{"formula": "TiVNb2O8", "sg": "Immm, no. 71", "xc": "hybrid DFT (HSE06)", "theoretical energy band gap [eV]": 0.00}
{"formula": "SnGe9", "sg": "R3m", "case": "Ga substituting for Sn, 1 in 4", "xc": "PET-OMat-S (machine-learned potential)", "substitutional energy [eV]": -0.22}
{"formula": "ordered Ge0.125Si0.875", "sg": "R3m, no. 160", "case": "neutral Si vacancy (site 3 of 7), Ge-rich limit, 32-atom supercell", "xc": "DFT (LDA)", "remark": "doubtful: it includes the strain energy of another functional's geometry", "E_form [eV]": 2.66}
{"formula": "Li2MgPb (0001)", "sg": "P6_3/mmc, no. 194", "case": "17.3-Å-thick slab", "xc": "DFT-PBEsol", "average nearest-neighbor distance [Å]": 2.846, "slab thickness d between the centres of the outermost atoms [Å]": 15.35, "shortest interatomic contact [Å]": 2.779}
{"formula": "W3MoS2Se6", "sg": "P3m1, no. 156", "case": "neutral antisite Mo on the W sublattice (site 3 of 3), 36 atoms per supercell", "xc": "PBE+D3(BJ)", "theoretical largest spacing between adjacent energy levels near the Fermi level [eV]": 0.586, "theoretical energy gap between occupied and unoccupied states [eV]": 0.586}
{"formula": "Be4HfTi3Si4", "sg": "P2/m, no. 10", "case": "Ta-for-Ti substitution (site 3 of 3), 1 out of 6", "xc": "DFT-PBEsol", "lattice parameter a [Å]": 6.343, "unit-cell parameter b [Å]": 3.663, "unit-cell parameter c [Å]": 6.615, "mean dopant-site bond length (CN = 12) [Å]": 2.671, "change in cell volume per atom [%]": 0.224}
{"formula": "LiB4Ge", "sg": "Pmmm, no. 47", "case": "neutral B vacancy (site 1 of 2), 24 atoms per supercell", "xc": "DFT-PBE", "near-Fermi-level density of states (DOS, window half-width ≈ 0.4 eV) [states/eV per atom]": 0.203}
{"formula": "In3Ga3As4Sb2", "sg": "P1, no. 1", "case": "neutral antisite Ga on the As sublattice (site 4 of 4), 24-atom supercell, elemental reference states", "xc": "MACE-MPA-0+D3(BJ) (machine-learned potential)", "E_form [eV]": 0.99}